DFT results

Compound & Symmetry & Functional & Largest spin moment on one atom [μB] \\
\hline
monoclinic AgCr₃O₈ & C2/m & TASK & 2.833 \\